Calculated properties

r2SCAN gives Sc₃Ti₂GaCo₆ (Immm) (remark: doubtful) an atomic volume of 13.9 Å3/atom.